{"compound": "InGa2AlSb4", "space_group": "C2/m", "method": "SCAN+rVV10", "DOS near EF (about ±0.2 eV) [states/eV per atom]": 0.494}
{"compound": "ZrCuSiAs-type CeCuOSe", "system": "at the lattice parameters of CeCuOTe", "method": "DFT-PBEsol", "average nearest-neighbor distance [Å]": 2.452, "average Se-site bond length (4 nearest neighbors) [Å]": 2.545}
{"compound": "GeH", "space_group": "P-3m1", "method": "DFT-HSE06", "calculated band-gap energy [eV]": 1.81}
{"compound": "Pb2Ge2STe3", "space_group": "R3m", "method": "DFT (LDA)", "cell volume per atom [A^3/atom]": 27.2}